Computed values

With PBEsol, we obtain for CdCr2VO6 [R3] (+3% strain along the [11-20] axis, no transverse cell relaxation) a density of states N(E) averaged over approximately E_F ± 0.2 eV of 0.487 states/eV per atom, a spin polarisation near the Fermi level of 100 %, a largest on-site spin moment of 2.535 μ_B, a ΔE vs. the undeformed cell of 8.954 meV/atom and a tension-positive uniaxial stress of 9.144 GPa. Calculations on Mn3Sn2Se2 [R-3m] with GAM yield a density of states N(E) averaged over approximately E_F ± 0.2 eV of 0.724 states/eV per atom, a spin polarisation near the Fermi level of -12.97 % and a largest on-site spin moment of 2.780 μ_B. Calculations on W2ZrS5Te [P3m1] with r2SCAN yield a density of states N(E) averaged over approximately E_F ± 0.2 eV of 0.222 states/eV per atom. Calculations on YPt2Sn [P63/mmc] with WC yield a density of states N(E) averaged over approximately E_F ± 0.2 eV of 0.446 states/eV per atom.